Formula & Space group & Case & measured & Method & Remark & Result \\
\hline
Ga6P3Sb2As & Cm & - & - & DFT (r2SCAN) & - & average electron effective mass 0.23 m_e \\
ordered Ba$_{0.5}$Sr$_{0.5}$Zn$_2$ & P6/mmm & - & - & WC & - & atomic volume 24.0 Å³ per atom \\
Al2Ga2As3Sb & Amm2 & - & - & DFT (PBEsol) & - & average electron effective mass 0.06 m_e \\
ordered Ge$_{0.5}$Si$_{0.5}$C & R3m & +1% uniaxial deformation along [0001] & - & DFT (PBEsol) & - & atomic volume 11.7 Å³ per atom \\
InSbO$_3$ & R3m & P = 1.5 GPa & - & DFT (PBEsol) & without LO-TO splitting & highest Γ-point phonon frequency 675 cm-1 \\
Cs$_2$GeCl$_5$Br & I4mm & - & - & DFT (PBEsol) & - & average electron effective mass 0.56 m_e \\
LuYPd4Al2 & P-6m2 & - & - & rSCAN & doubtful: it includes the strain energy of another functional's geometry & E$_{form}$ -0.98 eV atom⁻¹ \\
Si2CGe & P-4m2 & at 5 GPa & - & DFT (PBEsol) & - & calculated bandgap energy 0.00 eV \\
ZnCdMg$_2$Se$_4$ & R3m & - & - & DFT (r2SCAN) & - & calculated minimum vertical band gap 1.852 eV \\
TiRuC & Pmn21 & - & - & PET-OMAD-S (machine-learned potential) & - & atomic volume 11.7 Å³ per atom \\
ScYSrTe$_4$ & P2/m & - & - & PET-OMAD-S (machine-learned potential) & without LO-TO splitting & highest Γ-point phonon frequency 219 cm-1 \\
Pb5S2Se2Te & R3m & - & - & B3LYP+SOC & - & calculated bandgap energy 0.49 eV \\
NaRhS2 & P-3m1 & +2% uniaxial strain along [11-20] & - & SevenNet-0 (machine-learned potential) & - & atomic volume 18.5 Å³ per atom \\
ZnRa$_2$TeO$_6$ & Fm$\bar{3}$m & - & - & HISS & - & calculated bandgap energy 3.64 eV \\
hexagonal ZnSe & - & -0.5% uniaxial deformation along [11$\bar{2}$0] & unstrained ZnSe (wurtzite, P63mc): band gap 2.8 eV (300 K, direct) & PBEsol+U & - & calculated minimum vertical band gap 1.372 eV \\
GdTeCl & P4/nmm & - & - & DFT (PBEsol) & without LO-TO splitting & highest Γ-point phonon frequency 264 cm-1 \\
ordered BaS$_{0.2}$Se$_{0.8}$ & Immm & - & - & hybrid DFT (HSE06) & - & calculated minimum vertical band gap 2.937 eV; harmonic average of the effective mass of holes over crystal directions 0.516 m_e \\
Sr4SSe3 & Pmmm & - & - & DFT (PBEsol) & - & atomic volume 28.9 Å³ per atom \\
Sr3Ca3GeO8 & C2/m & -3% biaxial strain in the (001) plane & - & DFT (r2SCAN) & - & calculated minimum vertical band gap 2.595 eV \\
CuLaN & P4$_2$/mmc & - & - & DFT (PBEsol) & - & basal-plane ρλ 10.59 10⁻¹⁶ Ω m²; ρλ along the c-axis 12.61 10⁻¹⁶ Ω m²; ν (Hill average) 0.315; longitudinal sound velocity v$_l$ (polycrystalline) 5.099 km s⁻¹; v$_t$ (polycrystal) 2.648 km s⁻¹; Debye temperature from elastic wave velocities 345.3 K \\
InAl2PAs2 & Imm2 & at 1 GPa & - & DFT (PBEsol) & - & largest In–ligand distance in the first coordination shell 2.619 angstrom; volume strain ε$_V$ -1.363 % \\
Ru$_2$SrS$_4$O$_2$ & C2 & +2% (001) biaxial strain & - & DFT (r2SCAN) & without LO-TO splitting & highest Γ-point phonon frequency 519 cm-1 \\
NbTaRu$_2$N$_4$ & P3m1 & in the unit cell of Ti$_2$TaNbN$_4$ & - & optB88-vdW & - & DOS near E$_F$ (about ±0.2 eV) 0.517 states/eV per atom \\
In2Ga2P3Sb & Cmm2 & - & - & DFT (r2SCAN) & without LO-TO splitting & highest Γ-point phonon frequency 326 cm-1 \\
Ag2CdSiSeTe3 & Cm & - & - & DFT (PBEsol) & - & E$_{form}$ -0.16 eV atom⁻¹ \\
SnSb$_2$S$_2$Te$_2$ & R3m & +0.8% uniaxial deformation along [1$\bar{1}$00] & - & rVV10 & - & calculated bandgap energy 0.00 eV \\
Ca$_3$Sb$_2$S$_4$Te$_2$ & R$\bar{3}$m & +1.5% (0001) biaxial strain, out-of-plane dimension fixed & - & rVV10 & - & strain energy E$_s$ 4.217 meV per atom; average in-plane stress (σ$_{xx}$ + σ$_{yy}$)/2 (tensile > 0) 1.617 GPa \\
InLaSe$_3$ & P2$_1$/m & in the unit cell of YInSe$_3$ & - & hybrid DFT (HSE06) & - & calculated bandgap energy 2.36 eV \\
TiSi$_2$C$_3$ & Pmm2 & - & - & PET-MAD-S 1.6 (machine-learned potential) & without LO-TO splitting & highest Γ-point phonon frequency 854 cm-1 \\
InAuTe$_4$ & C2/m & - & - & DFT (r2SCAN) & - & calculated bandgap energy 0.00 eV \\
Zn$_5$MgS$_2$Se$_2$Te$_2$ & C2 & - & - & DFT (PBEsol) & - & average electron effective mass 0.12 m_e \\
Ra$_2$NaO$_6$I & Fm$\bar{3}$m & - & - & DFT (LDA) & doubtful & harmonic average of the effective mass of holes over crystal directions 2.383 m_e \\